Computed values

bulk InP (F-43m) in which 3.7% of the indium sites are occupied by beryllium (impurity density 7.3×10²⁰ cm⁻³), without spin-orbit coupling, r2SCAN+rVV10 cell size and shape kept as before doping, periodically spaced neutral dopants by HSE06 on r2SCAN geometries (remark: not checked against measurements) → shift of the valence band edge on doping (aligned at the host's cores) 0.067 eV, spectral weight kept by the valence band edge 98 %, share of the valence band edge on Be 0.4 %, shift of the conduction band edge on doping (aligned at the host's cores) 0.056 eV, spectral weight kept by the conduction band edge 100 %, share of the conduction band edge on Be 0.8 %
indium-doped 4H-SiC (P6_3mc) containing 3.0×10²¹ cm⁻³ of substitutional In_C (6.25% of that sublattice), periodic supercell, dopant charge state q = 0, h site next to 4 Si, undoped r2SCAN cell parameters, site point group 3m, SOC not included by r2SCAN (remark: not checked against measurements; another form is close in energy, and other methods may prefer it) → shift of the valence band edge on doping (aligned at the host's cores) -0.303 eV, spectral weight kept by the valence band edge 71 %, share of the valence band edge on In 0.4 %
hexagonal ZnO (P63mc) with Mo substituting for 6.25% of the Zn atoms (2.6×10²¹ cm⁻³), periodic neutral impurities, r2SCAN lattice of the undoped host, spin-orbit coupling neglected by TASK on r2SCAN geometries (remark: not checked against measurements; dopant states pin the Fermi level, so the carrier count is an estimate) → shift of the valence band edge on doping (aligned at the host's cores) -0.066 eV, spectral weight kept by the valence band edge 74 %, share of the valence band edge on Mo 0.3 %, spin splitting of the valence band edge (minority minus majority) 0.017 eV, shift of the conduction band edge on doping (aligned at the host's cores) -0.085 eV, spectral weight kept by the conduction band edge 96 %
bulk SiGe (F-43m) in which 1.56% of the germanium sites are occupied by tin (impurity density 3.7×10²⁰ cm⁻³), atomically ordered alloy, neutral dopants on a regular lattice, r2SCAN cell of the dopant-free crystal, SOC off by TASK on r2SCAN geometries (remark: not checked against measurements) → shift of the valence band edge on doping (aligned at the host's cores) 0.015 eV, spectral weight kept by the valence band edge 99 %, share of the valence band edge on Sn 1.7 %, shift of the conduction band edge on doping (aligned at the host's cores) 0.000 eV, spectral weight kept by the conduction band edge 99 %, share of the conduction band edge on Sn 0.8 %
β-Ga2O3 (space group C2/m) doped with 6.3×10²⁰ cm⁻³ Cl substituting for 1.11% of the O, periodic array of neutral dopants, site beside 3 Ga (1 of them tetrahedral), at the undoped r2SCAN lattice, no spin-orbit coupling by LAK on r2SCAN geometries (remark: not checked against measurements) → shift of the valence band edge on doping (aligned at the host's cores) -0.006 eV, spectral weight kept by the valence band edge 98 %, share of the valence band edge on Cl 0.5 %, shift of the conduction band edge on doping (aligned at the host's cores) 0.001 eV, spectral weight kept by the conduction band edge 99 %, share of the conduction band edge on Cl 0.5 %
c-Si (Fd-3m) at a substitutional Al doping level of 3.9×10²⁰ cm⁻³ (atomic fraction 0.781%), periodic neutral impurities, r2SCAN lattice of the undoped host, spin-orbit coupling neglected by r2SCAN (remark: not checked against measurements) → shift of the valence band edge on doping (aligned at the host's cores) 0.081 eV, spectral weight kept by the valence band edge 92 %, share of the valence band edge on Al 2.5 %, shift of the conduction band edge on doping (aligned at the host's cores) 0.027 eV, spectral weight kept by the conduction band edge 99 %, share of the conduction band edge on Al 0.4 %
hexagonal ZnO (P63mc) in which Zr substitutes for 2.08% of the Zn (dopant concentration 8.8×10²⁰ cm⁻³), periodic neutral impurities, r2SCAN lattice of the undoped host, spin-orbit coupling neglected by LAK on r2SCAN geometries (remark: not checked against measurements) → shift of the valence band edge on doping (aligned at the host's cores) -0.010 eV, spectral weight kept by the valence band edge 86 %, share of the valence band edge on Zr 0.1 %, shift of the conduction band edge on doping (aligned at the host's cores) -0.016 eV, spectral weight kept by the conduction band edge 98 %, share of the conduction band edge on Zr 0.8 %
bulk GaAs (F-43m) in which 3.12% of the arsenic sites are occupied by oxygen (impurity density 6.9×10²⁰ cm⁻³), periodic neutral impurities, r2SCAN lattice of the undoped host, spin-orbit coupling neglected by r2SCAN (remark: not checked against measurements; its carriers are neither clearly free nor bound) → shift of the valence band edge on doping (aligned at the host's cores) -0.079 eV, spectral weight kept by the valence band edge 92 %, share of the valence band edge on O 1.2 %
SnO2 (tetragonal, P42/mnm) with 4.17% W occupancy of the Sn site (1.1×10²¹ cm⁻³), periodic neutral impurities, r2SCAN lattice of the undoped host, spin-orbit coupling neglected by TASK on r2SCAN geometries (remark: not checked against measurements; dopant states pin the Fermi level, so the carrier count is an estimate) → shift of the valence band edge on doping (aligned at the host's cores) -0.022 eV, spectral weight kept by the valence band edge 100 %, share of the valence band edge on W 0.0 %, spin splitting of the valence band edge (minority minus majority) -0.006 eV, shift of the conduction band edge on doping (aligned at the host's cores) 0.090 eV, spectral weight kept by the conduction band edge 94 %
Si3Ge (P-4m2) with P on 6.25% of the Ge sites (7.5×10²⁰ cm⁻³), ordered alloy, periodic array of neutral dopants, at the undoped r2SCAN lattice, no spin-orbit coupling by r2SCAN (remark: not checked against measurements) → shift of the valence band edge on doping (aligned at the host's cores) -0.065 eV, spectral weight kept by the valence band edge 98 %, share of the valence band edge on P 1.4 %, shift of the conduction band edge on doping (aligned at the host's cores) -0.071 eV, spectral weight kept by the conduction band edge 97 %, share of the conduction band edge on P 4.2 %
4H-SiC (P63mc) with In on 2.08% of the Si sites (1.0×10²¹ cm⁻³), periodic array of neutral dopants, site beside 4 C (hexagonal), at the undoped r2SCAN lattice, site symmetry 3m, no spin-orbit coupling by LAK on r2SCAN geometries (remark: not checked against measurements; another form is close in energy, and other methods may prefer it) → shift of the valence band edge on doping (aligned at the host's cores) 0.137 eV, spectral weight kept by the valence band edge 72 %, share of the valence band edge on In 6.4 %, spin splitting of the valence band edge (minority minus majority) 0.032 eV, shift of the conduction band edge on doping (aligned at the host's cores) 0.072 eV, spectral weight kept by the conduction band edge 97 %
β-Ga2O3 (space group C2/m) doped with 6.3×10²⁰ cm⁻³ Mo substituting for 1.67% of the Ga, dopants: neutral and periodic, site neighbors: 6 O, lattice: undoped r2SCAN, SOC: off by TASK on r2SCAN geometries (remark: not checked against measurements) → shift of the valence band edge on doping (aligned at the host's cores) -0.013 eV, spectral weight kept by the valence band edge 99 %, share of the valence band edge on Mo 0.0 %, spin splitting of the valence band edge (minority minus majority) 0.005 eV, shift of the conduction band edge on doping (aligned at the host's cores) 0.050 eV, spectral weight kept by the conduction band edge 98 %
ZnO (P63mc) with Mg on 6.25% of the Zn sites (2.6×10²¹ cm⁻³), periodic array of neutral dopants, at the undoped r2SCAN lattice, no spin-orbit coupling by HSE06 on r2SCAN geometries (remark: not checked against measurements) → shift of the valence band edge on doping (aligned at the host's cores) -0.051 eV, spectral weight kept by the valence band edge 94 %, share of the valence band edge on Mg 0.1 %, shift of the conduction band edge on doping (aligned at the host's cores) 0.080 eV, spectral weight kept by the conduction band edge 99 %, share of the conduction band edge on Mg 1.3 %
hexagonal ZnO (P63mc) in which F substitutes for 1.39% of the O (dopant concentration 5.9×10²⁰ cm⁻³), periodic neutral impurities, r2SCAN lattice of the undoped host, spin-orbit coupling neglected by r2SCAN (remark: not checked against measurements) → shift of the valence band edge on doping (aligned at the host's cores) -0.016 eV, spectral weight kept by the valence band edge 97 %, share of the valence band edge on F 0.0 %, shift of the conduction band edge on doping (aligned at the host's cores) -0.044 eV, spectral weight kept by the conduction band edge 99 %, share of the conduction band edge on F 0.3 %
zinc-blende SiC (3C, F-43m) with 3.7% As substitution on the C sublattice (1.8×10²¹ dopants/cm³), periodic neutral impurities, r2SCAN lattice of the undoped host, spin-orbit coupling neglected by LAK on r2SCAN geometries (remark: not checked against measurements) → shift of the valence band edge on doping (aligned at the host's cores) 0.131 eV, spectral weight kept by the valence band edge 81 %, share of the valence band edge on As 13 %, shift of the conduction band edge on doping (aligned at the host's cores) -0.211 eV, spectral weight kept by the conduction band edge 97 %, share of the conduction band edge on As 3.1 %
SiGe (F-43m) with N on 6.25% of the Si sites (1.5×10²¹ cm⁻³), ordered alloy, periodic array of neutral dopants, at the undoped r2SCAN lattice, no spin-orbit coupling by HSE06 on r2SCAN geometries (remark: not checked against measurements; its carriers are neither clearly free nor bound) → shift of the valence band edge on doping (aligned at the host's cores) -0.103 eV, spectral weight kept by the valence band edge 88 %, share of the valence band edge on N 3.3 %, spin splitting of the valence band edge (minority minus majority) 0.012 eV
bulk SiGe (F-43m) in which 3.12% of the germanium sites are occupied by nitrogen (impurity density 7.3×10²⁰ cm⁻³), ordered alloy, neutral dopants in a periodic supercell, undoped r2SCAN lattice parameters, 3m site symmetry, without SOC by TASK on r2SCAN geometries (remark: not checked against measurements) → shift of the valence band edge on doping (aligned at the host's cores) -0.057 eV, spectral weight kept by the valence band edge 88 %, share of the valence band edge on N 1.5 %, spin splitting of the valence band edge (minority minus majority) -0.022 eV
bulk InAs (F-43m) in which B substitutes for 6.25% of the In (N_B = 1.1×10²¹ cm⁻³), without spin-orbit coupling, r2SCAN+rVV10 cell size and shape kept as before doping, periodically spaced neutral dopants by TASK on r2SCAN geometries (remark: not checked against measurements) → shift of the valence band edge on doping (aligned at the host's cores) -0.002 eV, spectral weight kept by the valence band edge 92 %, share of the valence band edge on B 0.6 %, shift of the conduction band edge on doping (aligned at the host's cores) -0.253 eV, spectral weight kept by the conduction band edge 93 %, share of the conduction band edge on B 4.5 %
hexagonal ZnO (P63mc) with Sr substituting for 6.25% of the Zn atoms (2.6×10²¹ cm⁻³), periodic neutral impurities, r2SCAN lattice of the undoped host, spin-orbit coupling neglected by TASK on r2SCAN geometries (remark: not checked against measurements) → shift of the valence band edge on doping (aligned at the host's cores) 0.074 eV, spectral weight kept by the valence band edge 79 %, share of the valence band edge on Sr 0.4 %, shift of the conduction band edge on doping (aligned at the host's cores) 0.174 eV, spectral weight kept by the conduction band edge 89 %, share of the conduction band edge on Sr 1.3 %
bulk InP (F-43m) in which 3.7% of the indium sites are occupied by silicon (impurity density 7.3×10²⁰ cm⁻³), without spin-orbit coupling, r2SCAN+rVV10 cell size and shape kept as before doping, periodically spaced neutral dopants by HSE06 on r2SCAN geometries (remark: not checked against measurements) → shift of the valence band edge on doping (aligned at the host's cores) -0.060 eV, spectral weight kept by the valence band edge 96 %, share of the valence band edge on Si 0.3 %, shift of the conduction band edge on doping (aligned at the host's cores) -0.261 eV, spectral weight kept by the conduction band edge 80 %, share of the conduction band edge on Si 5.8 %
2H-MoS2:Nb (P63/mmc, [Nb] = 7.7×10²⁰ cm⁻³, 4.17% of Mo sites), bulk layered structure, periodically repeated neutral impurities, r2SCAN+rVV10 lattice of the pure host, spin-orbit coupling not included by r2SCAN on r2SCAN+rVV10 geometries (remark: not checked against measurements) → shift of the valence band edge on doping (aligned at the host's cores) 0.074 eV, spectral weight kept by the valence band edge 97 %, share of the valence band edge on Nb 2.8 %, shift of the conduction band edge on doping (aligned at the host's cores) 0.033 eV, spectral weight kept by the conduction band edge 97 %, share of the conduction band edge on Nb 0.4 %
bulk SiGe (F-43m) in which 3.7% of the germanium sites are occupied by bismuth (impurity density 8.7×10²⁰ cm⁻³), atomically ordered alloy, neutral dopants on a regular lattice, r2SCAN cell of the dopant-free crystal, SOC off by LAK on r2SCAN geometries (remark: not checked against measurements) → shift of the valence band edge on doping (aligned at the host's cores) -0.026 eV, spectral weight kept by the valence band edge 99 %, share of the valence band edge on Bi 3.4 %, shift of the conduction band edge on doping (aligned at the host's cores) -0.092 eV, spectral weight kept by the conduction band edge 92 %, share of the conduction band edge on Bi 6.3 %
GaAs (F-43m) with S on 6.25% of the As sites (1.4×10²¹ cm⁻³), periodic array of neutral dopants, at the undoped r2SCAN lattice, no spin-orbit coupling by TASK on r2SCAN geometries (remark: not checked against measurements) → shift of the valence band edge on doping (aligned at the host's cores) -0.152 eV, spectral weight kept by the valence band edge 95 %, share of the valence band edge on S 2.5 %, shift of the conduction band edge on doping (aligned at the host's cores) -0.248 eV, spectral weight kept by the conduction band edge 94 %, share of the conduction band edge on S 4.1 %
bulk GaAs (F-43m) in which Ge substitutes for 6.25% of the Ga (N_Ge = 1.4×10²¹ cm⁻³), periodic neutral impurities, r2SCAN lattice of the undoped host, spin-orbit coupling neglected by TASK on r2SCAN geometries (remark: not checked against measurements) → shift of the valence band edge on doping (aligned at the host's cores) -0.056 eV, spectral weight kept by the valence band edge 100 %, share of the valence band edge on Ge 1.1 %, shift of the conduction band edge on doping (aligned at the host's cores) -0.326 eV, spectral weight kept by the conduction band edge 80 %, share of the conduction band edge on Ge 11 %